Computed values

pristine (110) facet of Mo, ordered monolayer of the phosphonic acid C10H6F17O3P (R-PO(OH)2 → RPO3H* + ½ H2, R = 1H,1H,2H,2H-perfluorodecyl), 1-molecule cell, 2.38 molecules/nm² by rev-vdW-DF2 -> number of gauche defects in the tails 0 per cell, average number of bonds to the surface 3 per molecule, average length of the bonds between the molecule's oxygen and surface molybdenum 2.22 Å
pristine (100) facet of Cu, ordered monolayer of the phosphonic acid C12H27O3P (R-PO(OH)2 → RPO3H* + ½ H2, R = dodecyl), 2-molecule cell, 4.51 molecules/nm² by rev-vdW-DF2 -> number of gauche defects in the tails 0 per cell, average number of bonds to the surface 2.5 per molecule, average length of the bonds between the molecule's oxygen and surface copper 2.05 Å
pristine m-HfO₂(1̄11), ordered monolayer of the amine C10H6F17N (R-NH2 → RNH2*, R = 1H,1H,2H,2H-perfluorodecyl), 3-molecule cell, 3.44 molecules/nm² by rev-vdW-DF2 -> number of gauche defects in the tails 3 per cell, average number of bonds to the surface 1 per molecule, average length of the bonds between the molecule's nitrogen and surface hafnium 2.39 Å
bare rutile TiO2(110), ordered monolayer of the thiol C8H18S (R-SH → RS* + H*, R = octyl, H* on a surface anion), 1-molecule cell, 2.61 molecules/nm² by rev-vdW-DF2 (remark: sensitive to the slab's thickness) -> number of gauche defects in the tails 0 per cell, average number of bonds to the surface 1 per molecule, length of the bond between the molecule's sulfur atom and the surface titanium atom 2.41 Å